Computed values

With r²SCAN, we obtain for an O vacancy (charge +1; the missing O was bonded to 3 Ga; nearest metals Ga at 1.9 Å, Ga at 2.2 Å, Ga at 2.3 Å, Ga at 3.3 Å and Ga at 3.4 Å) in amorphous Ga2O3 (a-Ga2O3) (remark: not checked against measurements; a learned potential made the glass; this form is never the stable one in HSE06) an rms EPR linewidth ΔB_rms (whole pattern, In, Ga and H hyperfine structure) of 123.9 mT, a standard deviation σ of the entire In, Ga and H hyperfine pattern in ESR after removing the nucleus with the largest contribution of 2.8 mT and a participation ratio P of the spin distribution (~180-atom cell, whole cell = 1) of 0.020.
Calculations on (001)-oriented polar orthorhombic Hf0.5Zr0.5O2 (space group Pca2_1) between short-circuited (110)-oriented tungsten electrodes (8 cation planes thick, ordered alloy, bcc W strained to fit the film, abrupt single-domain model, polarization counted from cubic fluorite, with W in place of all the outermost cations and 1 O added for each outermost cation at its top interface) with LDA on r2SCAN+rVV10 geometries (remark: not checked against measurements; such voltages were far off in lab checks, mostly with the wrong sign) yield an internal bias voltage at zero displacement field (top minus bottom electron barrier height) of 0.07 V.